DFT results

Compound  Space group  Case  Functional  Remark  Result
the reaction SiH4* + Br* → SiH3* + HBr* on Si-terminated C54-TiSi2(111)  -  -  optB88-vdW//rev-vdW-DF2  not checked against measurements; a pose with a barely broken bond is lower  ΔE_rxn (species adsorbed separately) 0.82 eV
N in place of O at the 180° domain wall on (100) in tetragonal BaTiO3  -  with a and b clamped to SrTiO3, charge -1, defect at (0.5, 0.5, 0) of the non-polar parent's cell, one defect per 65 Å² of wall  HSE06 on r2SCAN+rVV10 geometries  not checked against measurements; uncorrected for its images' field, which can attract the wall  Eb to the domain wall (positive if attractive) 0.006 eV; unsigned energy difference of the defect between the two domains 0.001 eV
gas-phase ion-pair formation e⁻ + Ru(NMe2)3 → Ru(NMe2)2⁺ + NMe2⁻ + e⁻  -  -  ωB97M-V//ωB97X-D3(BJ)  not checked against measurements  minimum energy thermochemically required for the reaction at 0 K 8.89 eV
Pd solute atom at the [1-10]-axis Σ3 symmetric tilt CSL boundary on the (112) plane of bcc Mo  -  one segregated atom for every 0.73 nm² of boundary  r2SCAN  not checked against measurements  segregation energy to the free surface, referenced to a substitutional solute in bulk Mo, most favourable site on either fracture surface (negative favours segregation) -1.63 eV
NiAl (CsCl prototype) with Al replaced by Ru at the Σ5 [001](310) STGB  -  with 3.86 solute atoms per square nanometre  PBEsol + Landauer transport  the same calculation in r2SCAN missed its lab check on pure metals' clean boundaries; the solute changed the boundary's structure; may not be converged  change in specific resistance relative to the clean grain boundary 0.301 fΩ m²; AR 0.857 fΩ m²; electron reflection coefficient R (mean) 46.3 %; Landauer–Büttiker conductance per unit area 0.5400 ×10¹⁵ S/m²
H2* -> 2 H* on Si-terminated CoSi2(111)  -  -  optB88-vdW//rev-vdW-DF2  the same calculation in rev-vdW-DF2 missed its lab check; the saddle is mainly another motion than the bond's breaking  intrinsic activation energy of the surface step, from the adsorbed reactant 0.62 eV; transition-state energy referenced to the vapour-phase reactant 0.55 eV
rutile TiO2  P42/mnm  Cu_{Ti}, charge 0, spin 3/2, about C1 symmetry, nucleus: O with 2 Ti at 1.88 to 1.93 Å and 1 Cu at 1.99 Å, 1.99 Å from the atom with the most spin, mean of 3 alike  HSE06  a lower, rearranged state exists  local p-channel spin population (PAW-sphere projection) 0.128 electrons
Sc(acac)3 adsorbed on Al/Sc-terminated Al3Sc(111)  -  acac: acetylacetonate  detailed balance with unit sticking on r2SCAN+rVV10//rev-vdW-DF2  the same calculation in rev-vdW-DF2 missed its lab check on binding energies  log10 of the desorption rate constant in s⁻¹ at 200 °C -10.8; log10 of the desorption rate constant in s⁻¹ at 300 °C -5.0; log10 of the desorption rate constant in s⁻¹ at 400 °C -1.0
gas-phase ion-pair process e⁻ + Ga(O2CH)2 → Ga(O2CH)⁺ + O2CH⁻ + e⁻  -  -  r2SCAN-D4//ωB97X-D3(BJ)  not checked against measurements  minimum energy thermochemically required for the reaction at 0 K 8.29 eV
one Rh atom on free-standing monolayer 1H-MoS2 with two S vacancies, one in each face and as close as they can be, at 6% biaxial tension  -  -  rev-vdW-DF2 on r2SCAN+rVV10 geometries  not checked against measurements; assumes that the spin changes freely; leaving the opening costs more  barrier to cross the sheet from its landing position 0.31 eV
bare Rh(111)  -  surface Rh atom (bonded to 9 Rh, and to Hf of the adsorbate; level with the adsorbate-free surface's top heavy atom) beside the adsorbed product of the step HfCl4 → HfCl3* + Cl*, coverage 1.01 per nm²  r2SCAN on r2SCAN+rVV10 geometries  the product may have lower forms  ground-state partial charge on Rh from Bader analysis -0.39 e; final-state Bader charge of Rh, including the core-hole charge -0.45 e
Si(110), with one H on each top Si atom, after adsorbing 3.2 HCl per nm²  -  1.25 nm² cell  r2SCAN+rVV10  a rebuilt layer, which a real surface needn't reach  mean net atomic charge (Bader) before modification, surface Si that gains 1 added H neighbors 0.33 e; mean Si–Si back-bond length before modification, for back bonds that stay intact, surface Si bonded to 1 of the added H 2.350 Å; mean interatomic distance along intact Si–Si back bonds in the modified surface, for surface Si binding 1 added H 2.343 Å
Nb7As4  C2/m  r2SCAN structure, axes b < c < a  r2SCAN  -  average carrier speed at the Fermi level 3.09 ×10⁵ m/s
bare RuAl(110)  -  surface Al atom (bonded to 6 Ru and 4 Al, and to Cl and P of the adsorbate; level with the adsorbate-free surface's top heavy atom; one of 2 alike) beside reacted PCl3 (split into P (on Al and Ru) and 3 × Cl (on Al and Ru)), coverage 1.00 per nm²  RPBE ΔSCF on r2SCAN+rVV10 geometries  its lab check passed, but had no case like this; other products may be lower  ΔBE(Al 2p3/2) vs. the substrate peak 1.06 eV
free-standing monolayer SnSe (puckered)  -  -  HSE06  such values missed their lab check  VBM relative to the vacuum level -4.77 eV
amorphous SiO2 with 4.1 OH per nm²  -  etch step (*O)2Si(OH)2 + H2O(g) → (*O)Si(OH)3 + *OH (H2O breaking the Si-O back bond), at a site where one Si atom starts bonded to O at 1.60, O at 1.63, O at 1.64, O at 1.64 Å, 1.45 nm² cell  RPBE//r2SCAN+rVV10  r2SCAN+rVV10 missed its lab check on barriers; a higher saddle may lie on the way; one patch of a glass that a learned potential made; one site of one small amorphous model; the surface is metastable, as it has a lower form  intrinsic activation energy (relative to the adsorbed reactant) 1.28 eV; transition state energy with respect to the separated reactants 1.16 eV
gas-phase dissociation Rh(MeCp)(cod) → Rh(MeCp) + cod  -  cod: 1,5-cyclooctadiene  PBE0-D3(BJ)//ωB97X-D3(BJ)  not checked against measurements  ΔE_diss(0 K) 3.68 eV
the aqueous cleavage of the In-O bond of In(OH)2(H2O)-OSn(OH)3 (a cluster model of an oxide of In, Ga, Zn or Sn, such as IGZO or ITO) by OH⁻  -  3 further explicit waters, etchant at 1 mol/L, hydrolysis  r2SCAN-D4/SMD//B3LYP-D4  this method missed its lab check; the change with temperature is unreliable; the metal has fewer neighbors than in many solids, so may react far more easily than its film; the metal may hold too few waters; ωB97M-V's barriers on metals are below measured ones; forms with a further bridge, which can be much lower, were left out  log10 of the Eyring rate constant per bond (s⁻¹) at 80 °C and 1 M etchant 6.7
Pt(PF3) on the silicon-terminated PtSi(011) surface, Miller index referred to axes b < a < c  -  -  RPBE//rev-vdW-DF2  the same calculation in rev-vdW-DF2 missed its lab check  E_f (vs. Pt(s), HF(g), PH3(g), H2(g)) -2.38 eV
amorphous phase of In-Ga-Zn-O with 1:3:6 cation stoichiometry  -  O atom (neighbours Zn at 1.88 Å (which has 3 O), Ga at 1.97 Å (4 O), Zn at 2.04 Å (4 O), Zn at 2.07 Å (4 O); 2.38 Å from the defect) at an O vacancy (charge +2; the missing O was bonded to 1 Ga and 3 Zn; nearest metals Ga at 2.1 Å, Zn at 2.4 Å, Zn at 2.4 Å, Zn at 2.6 Å and Zn at 2.9 Å), spectrum broadened by 1 eV, photon energies calibrated using the experimental ZnO peak  LAK with a full core hole on r2SCAN geometries  not checked against measurements; a learned potential made the glass; includes a lasting rearrangement of the glass  O K-edge absorption cross section at the 1st of 2 peaks 1.04 Mb; maximum cross-section σ_max of O K-edge absorption peak 2 of 2 1.12 Mb
a-Si3N4 surface bearing 4.3 NH2 groups and 4.3 NH groups per nm²  -  reaction N-H* + Ru(EtCp)2 → N-Ru(EtCp)* + EtCpH (Ru(EtCp)2 = bis(ethylcyclopentadienyl)ruthenium) at a full inhibitor layer of HCOOH (bound by HCOOH + NH2* → CHO2* + NH3; 4.3 per nm²), less one molecule per cell,, 1.16 nm² supercell, gas pressure 10 Pa  transition-state theory on r2SCAN+rVV10  not checked against measurements; an unconfirmed saddle; crowded by its periodic images; its edge-sharing tetrahedra may be unusually reactive; one patch of a glass that a learned potential made; the separated products may be too high; the slab has a lower form; with estimated vibrations  log10 of the site-normalised net rate (s⁻¹) at 150 °C, parallel reactions not considered -24.1; log10 of the site-normalised net rate (s⁻¹) at 250 °C, parallel reactions not considered -19.6; log10 of the site-normalised net rate (s⁻¹) at 350 °C, parallel reactions not considered -16.7
aminated monoclinic HfO2(001) with bridging NH2 at 3.8 per nm² and bridging OH at 3.8 per nm²  -  etch step *Hf + *OH + HF(g) → *Hf-F + H2O(g) (HF turning OH into H2O), periodic surface cell, 1.06 nm² in area  r2SCAN+rVV10  not checked against measurements; other bonds change too; the surface is metastable, as it has a lower form  reaction energy ΔE = E(separated products) − E(separated reactants) -0.32 eV; final-state energy before desorption, relative to the separated reactants -0.75 eV; reaction energy of the product desorption step 0.44 eV
Sr-substituted polar orthorhombic ZrO2 with Sr on 3.12% of cation sites and 1.56% of the O sites vacant to compensate it  -  stress-free, single Zr31SrO63 special quasirandom structure, collective polarization reversal through the nonpolar tetragonal intermediate  r2SCAN+rVV10  not checked against measurements  polarization switching barrier 37.8 meV per formula unit; end-point energy difference of the switching path (final minus initial) at fixed dopant arrangement 25.5 meV per formula unit; ferroelectric polarization Ps along c, half of the total reversal 2P_s 48.0 μC/cm²
hydrolysis of the B-O bond in BF2-OSi(OH)3 (a borosilicate glass cluster model) by water in aqueous solution  -  extra explicit H2O: 3, medium: pure water, mechanism: associative  ωB97M-V/C-PCM//B3LYP-D4  this method missed its lab check; the change with temperature is unreliable  log10 of the pseudo-first-order Eyring rate constant per bond in s⁻¹ at 80 °C in pure water 7.4; log10 of the pseudo-first-order Eyring rate constant per bond in s⁻¹ at 160 °C in pure water 8.6
free pair of neutral cadmium and tungsten atoms  -  spin-polarized (unrestricted), lowest state found  scalar-relativistic r2SCAN  -  ⟨S^2⟩ at 0.9 Å separation 2.02; ⟨S^2⟩ at 1 Å separation 2.02; ⟨S^2⟩ at 1.1 Å separation 6.01; ⟨S^2⟩ at 1.2 Å separation 6.01; ⟨S^2⟩ at 1.3 Å separation 6.00; ⟨S^2⟩ at 1.4 Å separation 6.01
periodic bulk crystal of NiCl2  R-3m  etch reaction NiCl2(s) + 2 PEt3(g) → NiCl2(PEt3)2(g)  ωB97M-V//r2SCAN+rVV10  only r2SCAN+rVV10 has a lab check's verdict; another spin state is close in energy  energy change of the overall reaction per etched atom -0.49 eV
P21/c ZrO2 with 6.25% of the cations replaced by La, charge-balanced by O vacancies at 1.56% site concentration  -  σ = 0, single SQS configuration, Zr30La2O63  r2SCAN  not checked against measurements  theoretical electronic band gap (counting any defect levels) 4.0 eV
the aqueous cleavage of the B-N bond of B(OH)2-NHBH2 (a cluster model of boron nitride) by acid hydrolysis with H3O⁺  -  3 further explicit waters, etchant at 1 mol/L, associative path  B3LYP-D4/C-PCM  this method missed its lab check; probably too high, as the hydronium must stay beside the bond  free energy difference at 25 °C between the two points that fix the ωB97M-V barrier (upper minus lower) 102.0 kJ/mol
gas-phase dissociation Ti(MeCp)Cl3⁺ → Ti(MeCp)Cl2⁺ + Cl  -  -  ωB97M-V//ωB97X-D3(BJ)  not checked against measurements  ΔE_diss(0 K) 2.19 eV
orthorhombic In4Rh2Hf5  Pbam  crystal structure from r2SCAN, cell edges c, a, b in order of increasing length  r2SCAN with spin–orbit coupling + Boltzmann transport with a constant mean free path  the same calculation in r2SCAN missed its lab check; the mean Hall coefficient's sign depends on the scattering that is assumed; may not be converged; so anisotropic that a polycrystal's value can lie far from the mean  ordinary Hall coefficient for B ∥ a and ωcτ ≪ 1 at 295 K (RH < 0 for electrons) -5.89 ×10⁻¹⁰ m³/C; ordinary low-field Hall coefficient RH for B ∥ b at 295 K (negative for electrons) -4.96 ×10⁻¹⁰ m³/C; ordinary weak-field Hall coefficient at 295 K with the field along the c axis (negative for electron-like carriers) -3.28 ×10⁻¹⁰ m³/C; orientation-averaged normal Hall coefficient at 295 K (low field, negative for n-type conduction) -4.71 ×10⁻¹⁰ m³/C
gas-phase reaction Mn(acac)2 + H2O → Mn(OH)(acac) + Hacac  -  acac: acetylacetonato  PBE0-D3(BJ)  not checked against measurements  heat of reaction at 298 K (ΔH, negative if exothermic) 102.2 kJ/mol; reaction entropy at a temperature of 298 K and a pressure of 1 bar 57 J/(mol K)
gas-phase dissociative ionization e⁻ + PtMe → Pt⁺ + CH3 + 2 e⁻  -  -  B2GP-PLYP-D3(BJ)//ωB97X-D3(BJ)  not checked against measurements  minimum energy thermochemically required for the reaction at 0 K 11.90 eV